DFT results

formula, symmetry, case, functional, remark, result, lab value
manganese aluminate spinel, -, "neutral vacancy on the O sublattice, 28-atom cell, chemical potentials of the pure elements", PBEsol, -, formation enthalpy 6.1 eV, -
Mo2S3Se, P3m1, "neutral vacancy on the S sublattice (site 2 of 3), 24-atom cell, chemical potentials of the pure elements", PBEsol, doubtful: it includes the strain energy of another functional's geometry, formation enthalpy 3.2 eV, -
HfSiN2O, Cm, -, PBE, -, calculated density 5.774 g cm⁻³; nearest-neighbor distance averaged over all atoms 1.779 angstrom; lattice parameter along the a axis 5.521 angstrom; b-axis lattice constant 9.858 angstrom; c 5.373 angstrom; β (conventional cell) 99.72 deg, -
fcc cobalt(001), -, 6.9 Å thick, MEAM (force field), -, surface energy σ 2.3 J/m2, "Co (Fm-3m): mean surface energy 2.282 J/m² (high temperature, near melting point)"
TiW2, P-3m1, "(11-20) surface, 8.9 Å film", EAM (force field), -, surface energy σ 2.1 J/m2, -
rhombohedral sodium niobate(11-20), R3c, 10.8 Å thick, LDA, -, ionization potential (IP) 6.9 eV, -
BiSb, R3m, "(11-20) surface, 4.4 Å film", LDA, doubtful, workfunction 4.6 eV, -
SrCaNbTiO6, Pmmm, -, PBE, -, formation enthalpy -3.1 eV per atom, -
β′-molybdenum trioxide, -, "neutral O self-interstitial, supercell of 32 atoms, under molybdenum-rich conditions", LDA, doubtful: it includes the strain energy of another functional's geometry, formation enthalpy 3.9 eV, -
In2GeSiO7, Cm, "neutral O vacancy (site 4 of 5), 33-atom cell", PBE, -, computed widest band gap in the vicinity of the Fermi level 2.239 eV; computed gap between the highest occupied and lowest unoccupied levels 2.239 eV, -
cadmium selenide, Cmc21, "As substituting for Se, doped with 25% arsenic and biaxially strained by -0.8% in the (11-20) plane", PBEsol, -, lattice parameter along the a axis 4.270 angstrom; b-axis lattice constant 7.402 angstrom; c 6.975 angstrom; average distance from the dopant site to its 4 nearest neighbors 2.586 angstrom; volume change per atom -1.498 %, -
TiNbRu4Al2, R-3m, "neutral Nb-on-Al antisite, 32-atom cell, from the pure elements", rev-vdW-DF2, doubtful: it includes the strain energy of another functional's geometry, formation enthalpy 0.6 eV, -
TiSnS2Se2, Pm, "2D sheet, 2-layer", optB88-vdW, doubtful: it includes the strain energy of another functional's geometry, cleavage energy 0.3 J/m2, -
InGaS2, P63mc, "2D sheet, 4-layer", rVV10, -, m_h* (harmonic average over directions) 2.445 m0, -
Mn2Fe3, -, "(001)-oriented film, around 13 Å thick, {310} surface in the parent cubic setting, substitutional Ti on the outermost Mn sites", r²SCAN, doubtful, workfunction 3.6 eV, -
In4N3Cl3, Cm, -, PBEsol, -, lattice parameter along the a axis 14.39 angstrom; b-axis lattice constant 3.782 angstrom; c 7.814 angstrom; calculated density 4.900 g cm⁻³; nearest-neighbor distance averaged over all atoms 2.214 angstrom; β (conventional cell) 104.5 deg, -
PdSeS, P21/c, "neutral vacancy on the Pd sublattice (next to 4 S), 24-atom cell, chemical potentials of the pure elements", PET-MAD-S 1.6 (machine-learned potential), doubtful: it relaxed to a cell whose proportions differ from the given one's by over 8%, formation enthalpy 2.1 eV, -
β-silicon nitride, P63/m, "C substituting for N (site 1 of 2), dopant: C, 12.5%", PBE, doubtful, cell spin magnetic moment 0.111 μ_B; largest atomic spin magnetic moment 0.048 μ_B, -
WTiO4(001), P21/c, 9.9 Å thick, PBEsol+U, -, CBM depth below vacuum 4.7 eV, -
AlInS3, R3c, -, PBEsol, -, formation enthalpy -0.8 eV per atom, -
SnSi3Ge4, P3m1, "P substituting for Ge (site 2 of 4), substitution level 1/16", r²SCAN, doubtful: it includes the strain energy of another functional's geometry, substitutional energy 0.0 eV, -
BeGePAs, R3m, "(11-20) surface, 5.6 Å film", LDA, -, density of states within about 0.2 eV of the Fermi energy 0.273 states/eV per atom, -
Mg3Sb2, P-3m1, "Ag substituting for Mg (6-fold site), under -1.5% of biaxial strain in the (0001) plane, 1 in 27", PBEsol+D3, doubtful, cell spin magnetic moment 0.500 μ_B; largest atomic spin magnetic moment 0.056 μ_B, -
ZrCuSiAs, P4/nmm, "(100) surface, 3.6 Å film", optB88-vdW, -, workfunction 4.7 eV, -
Sn4S3Se4Te, P3m1, "As substituting for S (site 2 of 3), dopant: As, 11.1%", r2SCAN+D3(BJ), -, lattice parameter along the a axis 3.814 angstrom; c 24.35 angstrom; average distance from the dopant site to its 3 nearest neighbors 2.699 angstrom; volume change per atom -0.645 %, -
CaF2-type nickel disilicide(110), -, 7.7 Å thick, revPBE, -, density of states within about 0.2 eV of the Fermi energy 0.261 states/eV per atom, -
Hf6FeGa2, P-62m, "neutral Fe-on-Hf antisite defect (13-fold site), 27-site supercell", AM05, -, density of states within about 0.4 eV of the Fermi energy 0.974 states/eV per atom; spin polarization P close to the Fermi level -3.56 %; cell spin magnetic moment 1.727 μ_B; largest atomic spin magnetic moment 2.345 μ_B, -
sodium yttrium sulfide(11-20), R-3m, 4.0 Å thick, BLYP, -, ionization potential (IP) 5.2 eV, -
Li2MgPb, P63/mmc, "neutral Li-on-Pb antisite, 24-atom cell, from the pure elements", r2SCAN+rVV10, doubtful: it includes the strain energy of another functional's geometry, formation enthalpy 2.3 eV, -
Fe2CoNi2, Imm2, -, PBEsol, -, density of states within about 0.4 eV of the Fermi energy 0.950 states/eV per atom; spin polarization P close to the Fermi level -56.58 %; largest atomic spin magnetic moment 2.640 μ_B, -
Co3Ru, P63/mmc, -, SevenNet-0 (machine-learned potential), -, atomic volume 11 Å³/atom, -
P-gold(I) bromide, -, "2D sheet, 2-layer", LDA, -, ionization potential (IP) 5.5 eV, -